First-principles data

| Formula | Symmetry | Case | Method | Remark | Result |
|---|---|---|---|---|---|
| hydroxyl-covered wurtzite-type ZnO(0001) with 5.6 bridged OH groups per nm² | - | band of the Zn-O stretch of O bonded to Mo and Zn (mixed with the skeletal bend at Mo bonded to Cl and four O; one mode per cell) at the reacting site after the step O-H* + MoO2Cl2 → O-MoO2Cl* + HCl, in-plane cell area of 1.1 nm² | DFT (PBEsol) | not checked against measurements; the slab has an unscreened polarization field; the product may have lower forms | surface-normal component of the infrared intensity per cell 13 km/mol |
| α-AlF3(11-20) | - | top Al atom (originally bonded to 5 F) carrying 2 Cl (the surface has 2 F fewer), 1.39 nm² cell | r²SCAN+rVV10 | a state may be metastable | Al Bader charge 2.58 e; total Bader charge on the ligands -1.60 e; outward movement of the Al atom -0.05 angstrom; shortest bond length between the Al atom and the surface 1.76 angstrom; number of surface bonds retained by the Al atom 3 |
| rutile-structured TiO2 with 1 magnesium substituted for titanium and 1 missing oxygen atom per 8 formula units | - | (101) layer lattice-matched by strain to IrO2, lowest in energy of the arrangements tried, space group P1, parent rutile cell axes, single domain under constant strain at 0 K | r²SCAN+rVV10 with PBEsol's Born charges and ε∞ | this method missed its lab check; for one orientation of the dopants; r2SCAN+rVV10 missed a lab check of how strain shifts anatase's soft mode; undoped rutile TiO2 comes out much too soft | out-of-plane induced polarization at 1 MV/cm (softer sense) 6.88 μC cm⁻²; ESD (1 MV/cm, field normal to film, softer sense) 3.41 J/cm³ |
| P63mc 4H-SiC with 0.781% substitution of C by Sn (3.8×10²⁰ cm⁻³) | - | r2SCAN cell dimensions of the dopant-free crystal, periodic neutral dopants, h site 4-fold coordinated by Si, local point group 3m, spin-orbit effects excluded | LAK on r²SCAN geometries | not checked against measurements; another form is close in energy, and other methods may prefer it | number of free charge carriers in the host bands per impurity atom 0.00 |
| amorphous SiO2 with 4.1 OH/nm² | - | reaction [C2H2N3]* + HfCp(NMe2)3 → NMe2* + [C2H2N3]Hf(C5H5)(NMe2)2 (HfCp(NMe2)3 = (cyclopentadienyl)tris(dimethylamido)hafnium) at a full inhibitor layer of 1,2,4-triazole (bound by triazole + OH* → C2H2N3* + H2O; 3.4 per nm²), less one molecule per cell,, A = 1.45 nm² per cell | HSE06-D3(BJ)//r²SCAN+rVV10 | not checked against measurements; one patch of a glass that a learned potential made; the slab has a lower form | E(separated products) − E(separated reactants) -0.71 eV |
| low-density amorphous InGaZnO4 (4.75 g/cm³) | - | O atom (bonded to 1 In, 1 Ga and 1 Zn; 3.27 Å from the defect) at an O vacancy holding one H (charge -1; as H on metal; the missing O was bonded to 1 Ga and 3 Zn; nearest metals Ga at 1.7 Å, Zn at 1.8 Å, Zn at 2.1 Å, Ga at 3.7 Å and In at 3.7 Å) | HSE06 on r²SCAN geometries | such values missed their lab check; a learned potential made the glass; it may ionize in a larger cell; metals trap two of the electrons, and in HSE06 such forms are almost never as stable as charge +1 | C_Q (e²qQ/h) of ¹⁷O -3.40 MHz |
| aqueous reaction of HCl with Ti(OH)3-NH2 (a model cluster for the oxidised surface of titanium nitride) that breaks the Ti–N bond | - | microsolvated by 3 additional H2O, c(preassociated etchant) = 1 mol/L, entering ligand first adds to the metal center | PBE0-D3(BJ)/SMD//B3LYP-D4 | this method missed its lab check; a lower path may exist; the metal has fewer neighbors than in many solids, so may react far more easily than its film; the metal may hold too few waters; ωB97M-V's barriers on metals are below measured ones | Δ‡G at 25 °C (greatest increase from the reactants or any preceding local minimum) 101.5 kJ mol⁻¹; log10 of the Eyring rate constant per bond (s⁻¹) at 25 °C and 1 M preassociated etchant -5.0 |
| the gas-phase dissociative ionization e⁻ + SnHCl2 → SnCl2⁺ + H + 2 e⁻ | - | - | ωB97M-V//ωB97X-D3(BJ) | not checked against measurements | thermochemical onset at 0 K 10.99 eV |
| Cu(111) (clean surface) | - | ethanol adsorbed, A = 0.88 nm² per cell | r²SCAN+rVV10 | - | change in the surface-normal dipole moment per cell on adsorption, positive if its positive end is on the vacuum side 0.44 e Å; ΔWF upon adsorption -0.90 eV; ZPE correction to E_ads 0.01 eV; molar entropy of adsorption (harmonic) at 250 °C and 1 bar -145 J/(mol K) |
| peroxide defect formed by hole self-trapping (charge state +2) in amorphous In-Ga-Zn-O (In:Ga:Zn = 1:4:1) | - | on atoms within a few Å of an O site at the top of the valence band, originally bonded to Ga at 1.84 Å, Zn at 2.04 Å, Ga at 2.18 Å, In at 2.27 Å | HISS | a learned potential made the glass; not checked against measurements, and a related check on crystals missed; a single hole may be bound too weakly; one site in one model; includes a lasting rearrangement of the glass | correlation energy U -0.46 eV |
| interstitial N at the asymmetric 52.2° grain boundary (3 -4 0)/(2 -11 10) (Σ75) in bcc Mo | - | site ranked 3 of 147 from the most stable by a learned potential, 0.67 solute atoms per nm² | PBEsol + Landauer transport | the same calculation in r2SCAN missed its lab check on pure metals' clean boundaries | excess specific resistance relative to the clean boundary 0.012 fΩ m²; specific resistance 0.918 fΩ m²; mean reflection coefficient for electrons arriving from the (3 -4 0) grain 53.1 %; mean reflection coefficient for electrons arriving from the (2 -11 10) grain 52.4 %; area-normalised Landauer conductance, G/A 0.5745 ×10¹⁵ S/m² |
| single uncharged thallium atom in free space | - | spin-polarized, lowest-energy state found | scalar-relativistic r²SCAN | lacks spin-orbit coupling, which matters here | net number of unpaired spins 1 |
| ZrCl4 adsorbed on hydroxylated α-Al2O3(0001), with 15.3 bridging OH per nm² | - | coverage 0.73 per nm², intact | RPA@PBEsol//r²SCAN+rVV10 | not checked against measurements | energy of adsorption, negative when adsorption is favorable -2.29 eV |
| N vacancy in the interfacial region of pseudomorphic Al0.25Ga0.75N on GaN(0001) | - | 1.6 Å deep in GaN from interface 1, the Ga-polar (0001) face of GaN in contact with Al0.25Ga0.75N, 4-fold Ga coordinated | r2SCAN meta-GGA | one site in one model; shallow levels aren't counted | lowest-energy charge state over the entire GaN bandgap 1 e |
| Ca6Ag16N | Im-3m | r2SCAN-relaxed structure | r²SCAN + Boltzmann transport with a constant mean free path | not checked against measurements | three-axis-averaged transverse orbital Δρ/ρ(0) at Bℓ = 100 T nm (ℓ the mean free path) 10 %; three-axis-averaged transverse orbital Δρ/ρ(0) at Bℓ = 1000 T nm (ℓ the mean free path) 130 %; orbital magnetoresistance with field parallel to current (average of three axes, B times mean free path = 100 T nm) 6.7 %; orbital magnetoresistance with field parallel to current (average of three axes, B times mean free path = 1000 T nm) 61 % |
| GaEt3 adsorbed on fluorinated monoclinic HfO2(001), with 7.6 bridging F per nm² | - | coverage 0.95 per nm², intact | r²SCAN+rVV10 | one of several forms of this termination; the surface is metastable, as it has a lower form | E_def(surface) 0.34 eV; energy cost of distorting the adsorbate from its free geometry to its adsorbed geometry 0.59 eV; ΔE_int of the deformed adsorbate and slab -2.35 eV; nonlocal dispersion component of E_ads -0.67 eV |